DFT results

[DFT-r2SCAN] Pd5TlP (space group P4/mmm): number of 3p electrons per phosphorus atom in filled states = 3.5, band center ε_3p − E_F of occupied P states = -5.34 eV